Simulation summary

r²SCAN+rVV10 run on single Zr atom on free-standing graphene with a six-atom vacancy (one ring removed) whose 6 edge atoms are each terminated by one H (remark: this method missed its lab check) finished: energy relative to the free atom (at the transition state for passing through) = -1.42 eV, energy relative to bulk Zr (at the transition state for passing through) = 4.54 eV, energy relative to an adatom on the pristine sheet (at the transition state for passing through) = 0.44 eV
ωB97X-D3(BJ) run on product complex for the gas-phase ligand-exchange reaction MoBr4 + AlH3 → MoHBr3 + AlH2Br, triplet multiplicity finished: Br-Al Mayer bond order (additional bond between the two reactants) = 0.64, total Hirshfeld charge on the first reactant's atoms = -0.03 e, net spin population on the first reactant's atoms = 1.94
RPBE ΔSCF on r²SCAN+rVV10 geometries run on clean (110) surface of tungsten, C atom (bonded to O and 2 C, and to W of the surface) of intact adsorbed acetylacetone (enol), surface coverage 0.88 nm⁻² (remark: its lab check passed, but had no case like this) finished: core-level C 1s binding energy (from the Fermi level, calibrated to one measured line) = 285.96 eV
r²SCAN+rVV10//rev-vdW-DF2 run on Al(CH3CH(CH2)CH3)2Cl adsorbed on Al-terminated θ-CuAl2(001) (remark: the same calculation in rev-vdW-DF2 missed its lab check on binding energies) finished: harmonic free energy of adsorption at 10 Pa (200 °C) = -0.25 eV, harmonic free energy of adsorption at 10 Pa (300 °C) = 0.04 eV, harmonic free energy of adsorption at 10 Pa (400 °C) = 0.32 eV
ωB97M-V//ωB97X-D3(BJ) run on gas-phase ion-pair formation e⁻ + Mo(NtBu)2Cl2 → Mo(NtBu)2Cl⁺ + Cl⁻ + e⁻ (remark: not checked against measurements) finished: thermochemical threshold energy at 0 K = 7.92 eV
r²SCAN+rVV10 run on monoclinic (P21/c) ZrO2 where Y and Si occupy 12.5% and 6.25% of the cation sites and compensating vacancies occupy 3.12% of the O sites, 0 GPa, Zr26Y4Si2O62 quasirandom supercell, single configuration (remark: the monoclinic phase is strongly distorted) finished: mean Bader charge of Y = 2.25 e, mean Bader charge of Zr = 2.67 e, mean Bader charge of Si = 3.30 e, mean Bader charge of O = -1.37 e
binary-encounter-Bethe (BEB) theory on Hartree-Fock orbitals with an ωB97M-V threshold run on gaseous CrH, name: chromium monohydride (remark: not checked against measurements; Hartree-Fock's electronic state may differ from DFT's) finished: peak total electron-impact ionization cross section = 4.57 Å², electron energy at the peak of the ionization cross section = 60 eV
LAK on r²SCAN geometries run on amorphous gallium zinc oxide with an atomic Ga:Zn ratio of 1:1, Zn atom (bonded to 4 O; 2.27 Å from the defect) at interstitial H (charge -1; as a hydroxyl; nearest metals Zn at 2.3 Å, Ga at 2.3 Å, Ga at 2.5 Å, Ga at 3.2 Å and Zn at 3.3 Å) (remark: such values missed their lab check; a learned potential made the glass; it may ionize in a larger cell; metals trap two of the electrons, and in HSE06 such forms are almost never as stable as charge +1; includes a lasting rearrangement of the glass) finished: quadrupole coupling C_Q of ⁶⁷Zn = -22.1 MHz
rev-vdW-DF2 run on CCHCHCCHC(a) → CCHCHC(a) + CHC(a) on nitrogen-precovered rhodium (111) at 4.0 N nm⁻², surface cell area 1.01 nm² (remark: this method missed its lab check on clean surfaces' barriers) finished: reverse activation barrier from the separately adsorbed products = 1.11 eV, energy of the transition state less that on the clean surface, both relative to the gas = 1.00 eV
ωB97M-V//r²SCAN+rVV10 run on a-Al2O3 slab with 7.2 surface OH per nm², Mo(CO)6 adsorbed on a full inhibitor layer of hexanethiol (bound by HexSH + OH* → C6H13S* + H2O; 4.5 per nm²), 1.11 nm² supercell (remark: not checked against measurements; one patch of a glass that a learned potential made; the slab has a lower form) finished: molecular adsorption energy (negative if bound) = -0.47 eV
r2SCAN run on Zr segregated at the Σ5 (210)[001] symmetric tilt grain boundary in fcc Cu, solute replacing Cu at 1.7 Å from the GB plane, coverage of 1 atom per 0.86 nm² (remark: this method missed its lab check) finished: segregation energy from a substitutional site in bulk Cu (negative if bound) = -1.11 eV
r²SCAN + Boltzmann transport with a constant mean free path run on NiPdAs [P-62m], r2SCAN structure (remark: this method missed its lab check; the bands' parts of the mean Hall coefficient nearly cancel, so unequal scattering could change even its sign) finished: apparent carrier density from the size of the mean Hall coefficient at 295 K = 14.8 ×10²² cm⁻³, Hall mobility at 295 K per nm of mean free path = 0.332 cm²/(V s)
PBE0-D3(BJ)//ωB97X-D3(BJ) run on the gas-phase dissociative electron attachment e⁻ + AlMeEt → AlEt + CH3⁻ (remark: not checked against measurements) finished: thermochemical threshold energy at 0 K = 2.09 eV
harmonic transition-state theory on r²SCAN+rVV10//rev-vdW-DF2 run on reaction Al(N(CH3)2)(C2H5)* → Al(N(CH3)2)* + C2H5* on Al/Sc-terminated Al3Sc(111) (remark: the same calculation in rev-vdW-DF2 missed its lab check on barriers) finished: log10 of the forward rate constant in s⁻¹ (200 °C) = -0.5, log10 of the forward rate constant in s⁻¹ (300 °C) = 1.9, log10 of the forward rate constant in s⁻¹ (400 °C) = 3.6, log10 of the backward rate constant in s⁻¹ (300 °C, per site at unit coverages) = 5.1
B2GP-PLYP-D3(BJ)//ωB97X-D3(BJ) run on reaction CF2I(g) → CF2(g) + I(g) (remark: not checked against measurements) finished: bond dissociation energy at 0 K = 0.82 eV
HSE06 on r²SCAN geometries run on amorphous indium gallium oxide with an atomic In:Ga ratio of 1:5, In atom (bonded to 5 O; to 6 O without the defect; 2.52 Å from the defect) at interstitial H (charge -1; as a hydroxyl; nearest metals Ga at 2.4 Å, Ga at 2.4 Å, In at 2.5 Å, In at 2.6 Å and Ga at 3.0 Å) (remark: such values missed their lab check, which had only other elements; a learned potential made the glass; metals trap two of the electrons, and in HSE06 such forms are almost never as stable as charge +1) finished: quadrupole coupling C_Q of ¹¹⁵In = -277 MHz
r²SCAN+rVV10 run on slab model of the antipolar orthorhombic Pbca Hf0.5Zr0.5O2 (100) surface (free-standing, 5 cation layers), indexed with a = 10.0 Å, b = 5.2 Å, c = 5.1 Å, alternating Hf/Zr layers, no adsorbates (remark: not checked against measurements; the k-mesh can miss a band edge) finished: electron affinity (from the bulk band edge, face with the higher vacuum level) = 3.63 eV, electron affinity (from the bulk band edge, face with the lower vacuum level) = 3.34 eV
HSE06 run on wurtzite AlN with Zn on 8.33% of the cation sites and Ta on 4.17% of the cation sites, stress-free, one quasi-random Al42Zn4Ta2N48 cell, single domain (remark: not checked against measurements) finished: piezoelectric constant e33 = 1.60 C/m², piezoelectric constant e31 = -0.57 C/m², piezoelectric constant e15 = -0.30 C/m², piezoelectric constant e31,f of a clamped film = -1.11 C/m²
HSE06 on r²SCAN geometries run on amorphous In-Ga-Zn oxide (In:Ga:Zn = 5:1:3), In atom (bonded to 4 O and 1 H; to 6 O without the defect; 1.74 Å from the defect) at interstitial H (charge -1; as H on metal; nearest metals Zn at 1.7 Å, In at 1.7 Å, Zn at 2.5 Å, In at 3.1 Å and In at 3.3 Å) (remark: such values missed their lab check, which had only other elements; a learned potential made the glass; usually not the lowest form at this charge; the sign means little, as η is near 1) finished: quadrupole coupling C_Q of ¹¹⁵In = 325 MHz
r²SCAN+rVV10 run on otherwise H-passivated 4H-SiC(0001) surface with bilayer-high steps, reaction NH3(g) → NH2* + H* (dissociative adsorption; NH2 goes to the Si atom and H to the C atom) at an atom of a step's edge and the lower terrace's nearest (bare C and bare Si), 2.62 nm² surface cell (remark: this method missed its lab check on barriers; no saddle was found) finished: activation barrier (from the start of the path) = 0.00 eV
HSE06 on r²SCAN+rVV10 geometries run on polar o-phase (Pca21) HfO2 (001) film with 6 layers of metal ions and vacuum on both sides, [001] polar axis, NH groups replacing oxygen one for one, 2 per 26 Å² on each face, face polarity from the unrelaxed cut (remark: not checked against measurements; the film left that phase as it relaxed, and what it became depends on the search) finished: excess energy per surface area (mean of both faces, relative to the crystal and free NH3 and H2O at 0 K) = 2.589 J/m², energy relative to the bulk monoclinic (P21/c) phase and free NH3 and H2O at 0 K = 778.0 meV per cation
rev-vdW-DF2//r²SCAN+rVV10 run on H-covered Si(110), reaction Cl(g) + H* → HCl(g) (abstraction by a radical) at a surface Si atom, 1.25 nm² cell (remark: r2SCAN+rVV10 missed its lab check on barriers; no saddle was found) finished: overall barrier (largest rise from any state to a later one, desorption included) = 0.24 eV
RPBE//rev-vdW-DF2 run on surface decomposition of SiF3* to SiF2* + F* on the Si termination of NbSi2(10-12) (remark: the top lies below the separated reactants or products) finished: activation barrier from the adsorbed reactant = 0.24 eV
HSE06 on r²SCAN geometries run on amorphous indium gallium oxide with an atomic In:Ga ratio of 1:1, In atom (bonded to 5 O; 3.72 Å from the defect) at interstitial H (charge -1; as H on metal; nearest metals Ga at 1.7 Å, In at 2.0 Å, Ga at 2.7 Å, In at 3.3 Å and In at 3.3 Å) (remark: such values missed their lab check, which had only other elements; a learned potential made the glass; usually not the lowest form at this charge) finished: quadrupole coupling C_Q of ¹¹⁵In = 257 MHz
PBE0-D3(BJ)//ωB97X-D3(BJ) run on the gas-phase oxidative addition Rh(C2H4)Cp + SiH2Cl2 → Rh(SiH2Cl)(C2H4)CpCl (remark: the same calculation in ωB97M-V missed its lab check on transition metals' reaction enthalpies) finished: reaction enthalpy at 298 K = -132.5 kJ/mol
ωB97M-V//ωB97X-D3(BJ) run on the gas-phase dissociation Mo(NtBu)2Me2 → Mo(NtBu)Me2 + NtBu (remark: not checked against measurements; the double hybrid and the other functionals disagree) finished: bond dissociation energy at 0 K = 4.92 eV
HSE06 run on diamond cubic Si, Sb_{Si}–V_{Si} complex, net magnetization 0 μB (q = +1), 1 μB (q = 0) (remark: the spin is unsure) finished: mass-weighted displacement ΔQ between the charge states (+1/0) = 1.66 amu^½ Å, largest displacement of an atom between the charge states (+1/0) = 0.21 Å
B2GP-PLYP-D3(BJ)//ωB97X-D3(BJ) run on gas-phase dissociative ionization e⁻ + InF3(PMe3) → InF3⁺ + PMe3 + 2 e⁻ (remark: not checked against measurements) finished: thermochemical threshold energy at 0 K = 14.91 eV
transition-state theory on HSE06-D3(BJ)//r²SCAN+rVV10 run on amorphous Si3N4, surface groups: 4.3 NH2/nm² + 4.3 NH/nm², reaction N-H* + MoCl5 → N-MoCl4* + HCl at a full inhibitor layer of butylamine (bound by BuNH2 → C4H11N*; 1.7 per nm²), supercell area 1.16 nm², p_gas = 10 Pa (remark: not checked against measurements; an unconfirmed saddle; its edge-sharing tetrahedra may be unusually reactive; its electronic state is in doubt; one patch of a glass that a learned potential made; the slab has a lower form; with estimated vibrations) finished: Arrhenius activation energy of the reaction from the adsorbed state (400 °C) = 0.90 eV, log10 of the rate constant of the reaction from the adsorbed state in s⁻¹ (400 °C) = 6.4
DLPNO-CCSD(T)/CBS//B3LYP-D4 plus ωB97M-V/SMD solvation run on aqueous Si(OH)3-CH2SiH3 + F⁻ reaction (Si-C cleavage, SiC or SiCO cluster model), 1 M etchant, 3 more waters treated explicitly, associative channel (remark: this method missed its lab check; in ωB97M-V/SMD it lies below a neighboring minimum, so is no barrier from that side) finished: Gibbs energy of the first transition state relative to the separated reactants (Si-F forms, 25 °C) = 47.7 kJ/mol
r²SCAN-D4//ωB97X-D3(BJ) run on the gas-phase ion-pair formation e⁻ + SnFI3 → SnI3⁺ + F⁻ + e⁻ (remark: not checked against measurements) finished: thermochemical threshold energy at 0 K = 8.87 eV
HSE06 on r²SCAN geometries run on low-density a-InGaZnO4 model with ρ = 5.24 g·cm⁻³, In atom (bonded to 6 O; 3.96 Å from the defect) at an O vacancy holding one H (charge +1; as H on metal; the missing O was bonded to 1 In, 1 Ga and 1 Zn; nearest metals Zn at 1.9 Å, In at 2.2 Å, Zn at 2.7 Å, Ga at 2.9 Å and In at 3.2 Å) (remark: such values missed their lab check, which had only other elements; a learned potential made the glass) finished: quadrupole coupling C_Q of ¹¹⁵In = -139 MHz